## gas-phase ion-pair formation e⁻ + Sb(vinyl) → Sb⁻ + C2H3⁺ + e⁻
B2GP-PLYP-D3(BJ)//ωB97X-D3(BJ) results
remark: not checked against measurements
thermochemical threshold at 0 K: 10.08 eV

## reaction TiCl(OH)(g) + e⁻ → Ti(OH)⁺(g) + Cl(g) + 2e⁻
PBE0-D3(BJ)//ωB97X-D3(BJ) results
remark: not checked against measurements; an electronic state is unsure
thermochemical threshold at 0 K: 11.55 eV